a-HfO$_2$ with an OH site density of 6.7 sites/nm², reaction [C4H9S]* + HfCpCl3 → Cl* + [C4H9S]Hf(C5H5)Cl2 (HfCpCl3 = trichloro(cyclopentadienyl)hafnium) at a full inhibitor layer of butanethiol (bound by BuSH + OH* → C4H9S* + H2O; 3.3 per nm²), less one molecule per cell,, simulation cell cross-section 1.19 nm²
functional: ωB97M-V//r²SCAN+rVV10
remark: not checked against measurements; an unconfirmed saddle; one patch of a glass that a learned potential made
transition-state energy relative to the separated reactants: -0.44 eV
E$_{TS}$ − E$_{IS}$, with the adsorbed state as initial state (IS): 1.22 eV

clean (110) surface of molybdenum, H2 adsorbed on a full inhibitor layer of pivalic acid (bound by tBuCOOH → C5H9O* + O* + ½ H2; 2.6 per nm²), simulation cell cross-section 1.54 nm²
functional: optB88-vdW//r²SCAN+rVV10
remark: r2SCAN+rVV10 missed its lab check on layers' densities and losses
adsorption energy for molecular (undissociated) adsorption, negative if favourable: -0.09 eV

a-SiO$_2$ with an OH site density of 4.1 sites/nm², reaction O-H* + CoCp(CO)2 → O-Co(CO)2* + CpH (CoCp(CO)2 = dicarbonyl(cyclopentadienyl)cobalt) at a full inhibitor layer of bis(dimethylamino)dimethylsilane (bound by SiMe2(NMe2)2 + H* → SiC4H12N* + C2H7N; 2.1 per nm²), less one molecule per cell,, surface cell area 1.45 nm², p = 10 Pa
functional: transition-state theory on optB88-vdW//r²SCAN+rVV10
remark: not checked against measurements; one patch of a glass that a learned potential made; the reference layer relaxed to a lower form; the slab has a lower form; with estimated vibrations
log10 of the rate constant from the adsorbed state in s⁻¹ at 250 °C: -5.7

β-Si$_3$N$_4$(0001) with Cl and NH coverages of 6.0 and 6.0 nm⁻², reaction HfCl4 → HfCl4 (which only trades Cl with the surface, and is left with no bond to it), simulation cell cross-section 1.50 nm²
functional: r²SCAN+rVV10
remark: a product has no bond to the surface, and might desorb
Cl–Si bond length of the newly formed bond in the product: 2.08 Å

Ru(0001), with a quarter layer of O in hcp hollows (2×2), reaction Ru(EtCp)2 → C14H17Ru* + H* (by C-H scission, on the surface's metal atoms; Ru(EtCp)2 = bis(ethylcyclopentadienyl)ruthenium) at a full inhibitor layer of aniline (bound by aniline → C6H6N* + ½ H2; 4.0 per nm²), less one molecule per cell,, 1.76 nm² cell
functional: r²SCAN+rVV10
length of the reacting C–H bond in the transition-state structure: 1.63 Å
length of the reacting H–Ru bond in the transition-state structure: 1.71 Å
length of the reacting C–Ru bond in the transition-state structure: 2.19 Å

clean (110) surface of tungsten, reaction Hf(MeCp)2Me2 → C14H19Hf* + H* (by C-H scission; Hf(MeCp)2Me2 = dimethylbis(methylcyclopentadienyl)hafnium) at a full inhibitor layer of acetylacetone (enol) (bound by Hacac → C5H7O2* + ½ H2; 2.7 per nm²), simulation cell cross-section 1.48 nm²
functional: rev-vdW-DF2//r²SCAN+rVV10
remark: not checked against measurements; a product has no bond to the surface, and might desorb
reaction energy to the adsorbed products, relative to the separated reactants: 0.56 eV

unpassivated a-Al$_2$O$_3$ slab without adsorbates, HfCl4 adsorbed on a full inhibitor layer of aniline (bound by aniline → C6H6N* + H*; 2.7 per nm²), less one molecule per cell,, simulation cell cross-section 1.11 nm²
functional: transition-state theory on rev-vdW-DF2//r²SCAN+rVV10
remark: not checked against measurements; one patch of a glass that a learned potential made; with estimated vibrations
Arrhenius activation energy for molecular desorption (250 °C): 1.48 eV
log10 of the first-order rate constant for molecular desorption in s⁻¹ at 150 °C: 0.3
log10 of the first-order rate constant for molecular desorption in s⁻¹ at 250 °C: 3.7
log10 of the first-order rate constant for molecular desorption in s⁻¹ at 350 °C: 6.0

hydroxylated rutile SnO$_2$(110) carrying 4.7 terminal OH per nm² and 4.7 bridging OH per nm², MoCl5 adsorbed, simulation cell cross-section 1.29 nm²
functional: rev-vdW-DF2//r²SCAN+rVV10
remark: not checked against measurements; includes a surface proton's move; sensitive to the slab's thickness
adsorption energy for molecular (undissociated) adsorption, negative if favourable: -1.68 eV

clean (111) surface of copper, reaction [C5H7O2]* + Ru(chd)(CO)3 → [C5H7O2]Ru(chd)(CO)2* + CO (Ru(chd)(CO)3 = tricarbonyl(1,3-cyclohexadiene)ruthenium) at a full inhibitor layer of acetylacetone (enol) (bound by Hacac → C5H7O2* + ½ H2; 2.7 per nm²), surface cell area 1.48 nm², p = 10 Pa
functional: transition-state theory on rev-vdW-DF2//r²SCAN+rVV10
remark: not checked against measurements; a structure isn't fully relaxed; from a constrained structure, not a true saddle; with estimated vibrations
log10 of the rate constant from the adsorbed state in s⁻¹ at 250 °C: -4.7

disordered RuO2 layer on Ru(0001), with 3.8 OH per nm² (a model of ruthenium's native oxide), reaction O-H* + Ru(EtCp)2 → O-Ru(EtCp)* + EtCpH (Ru(EtCp)2 = bis(ethylcyclopentadienyl)ruthenium) at a full inhibitor layer of acetylacetone (enol) (bound by Hacac + OH* → C5H7O2* + H2O; 2.5 per nm²), less one molecule per cell,, 1.57 nm² cell, gas at 10 Pa
functional: transition-state theory on rev-vdW-DF2//r²SCAN+rVV10
remark: not checked against measurements; from a constrained structure, not a true saddle; its electronic state is in doubt; one patch of a glass that a learned potential made; with estimated vibrations
lg(r$_{net}$ / s⁻¹) per site, competing pathways excluded, T = 150 °C: -16.1
lg(r$_{net}$ / s⁻¹) per site, competing pathways excluded, T = 250 °C: -13.4
lg(r$_{net}$ / s⁻¹) per site, competing pathways excluded, T = 350 °C: -11.5

Co native oxide surface model: wurtzite CoO(0001), 5.7 OH/nm², all bridging, reaction MoO2Cl2 → MoO2Cl* + Cl* at a full inhibitor layer of butylphosphonic acid (bound by BuPO3H2 → PC4H10O3* + H*; 2.8 per nm²), less one molecule per cell,, simulation cell cross-section 1.40 nm²
functional: HSE06-D3(BJ)//r²SCAN+rVV10
remark: not checked against measurements; the inhibitors move aside, over an unknown barrier
transition-state energy relative to the separated reactants: -2.44 eV
TS energy on the inhibited surface relative to that on the uninhibited surface, each at its best site: 0.13 eV
reaction energy to the adsorbed products, relative to the separated reactants: -2.52 eV

Si(100)-(2×1), with one H on each dimer atom, carrying the product of Mo(MeCp)(CO)2(NO) → Mo(MeCp)(CO)(NO)* + CO, reaction MoH(MeCp)(CO)(NO)* + H2 → MoH2(CO)(NO)* + MeCpH, simulation cell cross-section 1.18 nm²
functional: rev-vdW-DF2//r²SCAN+rVV10
remark: not checked against measurements
ΔE$_{rxn}$ (separated reactants → separated products): 3.11 eV
ΔE, separated reactants → separated products, annealed surface: 2.27 eV

TiN(111), with a full layer of O in the places of the next N, and H on one O in three, carrying the product of O-H* + Ru(EtCp)(NC4H4) → O-Ru(EtCp)* + pyrrole, reaction Ru(EtCp)* + H2 → RuH(EtCp)* + H* (with that H on an atom that held the fragment), 0.93 nm² cell, gas at 10 Pa
functional: transition-state theory on r²SCAN+rVV10
remark: not checked against measurements; the precursor's own reaction is doubtful
activation energy of the reaction from the adsorbed state, from the local Arrhenius slope at 250 °C: 0.64 eV
log10 A (s⁻¹), reaction from the adsorbed state, 250 °C: 11.4
log10 of the rate constant from the adsorbed state in s⁻¹ at 250 °C: 5.3
common logarithm of the rate coefficient for the reverse process (per second) at 250 °C: 12.7
log10 of the site-normalised forward rate (s⁻¹) at 250 °C, reverse step neglected: -2.5

uncovered cubic TaN(100) in a distorted form, reaction BuSH → SBu* + H* (by S-H scission, on the surface's metal atoms; BuSH = butanethiol), surface cell area 1.54 nm², p = 10 Pa
functional: transition-state theory on r²SCAN+rVV10
remark: this method missed its lab check on sticking probabilities; a structure isn't fully relaxed; its electronic state is in doubt; the ideal slab's distortion is peculiar to this cell
lg(r$_{net}$ / s⁻¹) per site, competing pathways excluded, T = 150 °C: 4.4
lg(r$_{net}$ / s⁻¹) per site, competing pathways excluded, T = 250 °C: 4.4
lg(r$_{net}$ / s⁻¹) per site, competing pathways excluded, T = 350 °C: 4.3
lg(r$_{net}$ / s⁻¹) per site, competing pathways excluded, T = 450 °C: 4.3

clean NiAl(110), reaction HfCl4 → HfCl3* + Cl* at a full inhibitor layer of butanethiol (bound by BuSH → C4H9S* + ½ H2; 6.5 per nm²), less one molecule per cell,, simulation cell cross-section 0.92 nm²
functional: r²SCAN+rVV10
remark: the reference layer relaxed to a lower form
Bader net atomic charge of the reacting Hf at the saddle point: 2.17 e
Bader net atomic charge of the reacting Cl at the saddle point: -0.82 e

bare C54-TiSi2(001), reaction Mo(PhEt)2 → C16H19Mo* + H* (by C-H scission; Mo(PhEt)2 = bis(ethylbenzene)molybdenum), 1.57 nm² cell, gas at 10 Pa
functional: transition-state theory on optB88-vdW//r²SCAN+rVV10
remark: r2SCAN+rVV10 missed its lab check on sticking probabilities; a higher saddle may lie on the way; a structure isn't fully relaxed; crowded by its periodic images; the slab has a lower form
log10 of the reaction probability per surface collision at 250 °C: 0.0